| formula | symmetry | method | result |
|---|---|---|---|
| ordered Mg<sub>0.5</sub>Zn<sub>0.5</sub>Cu<sub>2</sub>In | No. 123 | r2SCAN | orbital-resolved DOS at E<sub>F</sub> for Cu 3d (eV⁻¹ per Cu atom) 0.050; orbital-resolved DOS at E<sub>F</sub> for Zn 3d (eV⁻¹ per Zn atom) 0.006; orbital-resolved DOS at E<sub>F</sub> for In 5s (eV⁻¹ per In atom) 0.045; orbital-resolved DOS at E<sub>F</sub> for In 5p (eV⁻¹ per In atom) 0.36 |
| RuCu<sub>2</sub>Al<sub>3</sub> | No. 123 | r2SCAN | orbital-resolved DOS at E<sub>F</sub> for Ru 4d (eV⁻¹ per Ru atom) 0.17; orbital-resolved DOS at E<sub>F</sub> for Cu 3d (eV⁻¹ per Cu atom) 0.052; orbital-resolved DOS at E<sub>F</sub> for Al 3p (eV⁻¹ per Al atom) 0.15 |